Ga substituting for Hf near the a-HfO2/a-InGaZn4O7 interface, within a-HfO2, 1.2 Å beyond interface 2, first shell of 6 O
functional: HSE06
remark: one site in one model; this method missed its lab check
a_iso (17O, atom with the most spin, q = 0): -51.4 MHz

O atom in an interstitial position near the boundary between monoclinic HfO2(001) and amorphous SiO2, 0.3 Å into the monoclinic HfO2 from interface 2, bonded to 2 O at charge +2, bonded to 2 Hf + 1 Si at charge -2
functional: HSE06
remark: one site in one model; the defect moves or rebonds away from this site; its depth differs with its charge; this method missed its lab check
a_iso (17O, atom with the most spin, q = +1): -48.4 MHz

In substituting for Hf near the a-HfO2/a-InGaZnO4 interface, within a-HfO2, 2.1 Å beyond interface 1, first shell of 7 O
functional: HSE06
remark: one site in one model; this method missed its lab check
a_iso (17O, atom with the most spin, q = 0): -67.6 MHz